| compound | space group | system | functional | remark | result |
|---|---|---|---|---|---|
| (10-10) Bi2 Li3 Sm1 surface | P-3m1 | slab thickness = 8.1 Å | GGA-PBEsol | - | work function φ 3.89 eV |
| K2NaCdF6 | I4/m | - | r²SCAN+SOC | doubtful: it includes the strain energy of another functional's geometry | ΔHf -2.53 eV atom⁻¹ |
| Pd3As2 | Ibam | - | r²SCAN | - | electronic density of states near the Fermi level (within about 0.2 eV) 0.373 states/eV per atom |
| B4 Mg1 | Pnma | Be_Mg defect, 1 of 8 replaced | optB86b-vdW | doubtful: it includes the strain energy of another functional's geometry | substitution energy E_sub 1.50 eV |
| antiperovskite Co4N | - | - | PBEsol+DMFT | - | largest long-lived d-shell local moment in the paramagnetic state 1.684 μ_B; maximum short-time (τ = 0) d-shell moment 1.899 μ_B |
| Fe1 Mg1 Sc2 | P4/mmm | - | r²SCAN+rVV10 | - | electronic density of states near the Fermi level (within about 0.2 eV) 0.325 states/eV per atom |
| Sc2RuNi | P4/mmm | - | BEEF-vdW | - | electronic density of states near the Fermi level (within about 0.2 eV) 0.429 states/eV per atom |
| (11-20) Li1 Lu1 Te2 surface | R-3m | slab thickness = 10.5 Å | PET-OMAD-S (machine-learned potential) | - | surface energy γ 0.52 J m-2 |
| A15 V3Pd | - | Si_V defect, 1 of 24 replaced | HSEsol | - | electronic density of states near the Fermi level (within about 0.4 eV) 0.782 states/eV per atom |
| Al1 Na2 Sc1 Se3 Te1 | C2/m | - | GGA-PBEsol | - | mean atomic volume 23.3 Å^3/atom |
| CdAl4As4Se | R3m | - | GGA-PBEsol | - | calculated lowest direct bandgap 1.447 eV |
| (100) Nb6 Rh1 W1 surface | I4/mmm | slab thickness = 9.1 Å | PET-OMAD-S (machine-learned potential) | - | surface energy γ 2.31 J m-2 |
| Bi1 N1 O4 | Aem2 | sheet, 1-layer-thick film | SG4 | - | valence band maximum below the vacuum level 8.07 eV |
| Au3 In5 Sn1 | P3m1 | neutral V_In defect (site 4 of 5), 36 atoms/cell | GGA-PBEsol | - | electronic density of states near the Fermi level (within about 0.4 eV) 0.361 states/eV per atom |
| Cd1 Ga1 N1 O1 | Pca21 | In_Ga defect, 1 of 8 replaced | HSE | - | calculated widest band gap in the vicinity of the Fermi level 1.517 eV; calculated energy separation between the highest filled and lowest empty states 1.517 eV |
| ordered HgSe0.5S0.5 | Cm | - | r²SCAN | - | mean atomic volume 27.8 Å^3/atom |
| Nb2TiC3 | C2/m | - | GGA-PBEsol | - | mean atomic volume 10.7 Å^3/atom |
| (010) ordered In0.2Ga0.6Al0.2Sb surface | Cm | slab thickness = 4.4 Å | r²SCAN+D3(BJ) | - | valence band maximum below the vacuum level 5.10 eV |
| Ca1 Ge1 Sr1 | F-43m | - | PBEsol+D3(BJ) | - | electron effective mass m* 0.15 mₑ |
| Nb3Br8 | P-3m1 | sheet, 2 layers | r²SCAN+D3(BJ) | - | work function φ 4.56 eV |
| Cr2 Ge1 Se6 V1 | R3 | Bi_Ge defect, 1 of 4 replaced | PBEsol+DMFT | - | largest long-lived d-shell local moment in the paramagnetic state 3.315 μ_B; maximum short-time (τ = 0) d-shell moment 3.537 μ_B |
| Ba2SrAu6 | P6/mmm | - | PET-OMAD-S (machine-learned potential) | - | Voigt–Reuss–Hill shear modulus 17.39 GPa; VRH Young's modulus 46.86 GPa; single-crystal elastic constant C11 101.2 GPa; single-crystal elastic constant C12 71.00 GPa; single-crystal elastic constant C13 33.46 GPa; single-crystal elastic constant C33 46.70 GPa |
| Ba2TiSe4 | - | (100) film, about 7 Å thick (on the ordered crystal's own axes) | PBEsol+DMFT | - | largest long-lived d-shell local moment in the paramagnetic state 0.057 μ_B; maximum short-time (τ = 0) d-shell moment 1.501 μ_B |
| Hg2 In3 Li3 S2 Se6 | P1 | - | HLE16 | - | electron effective mass m* 0.31 mₑ |